Crystal; Symmetry; System; Functional; Calculated VBM–CBM gap [eV]
NbMo2SSe5; Cm; sheet, 1 layer; rVV10; 0.00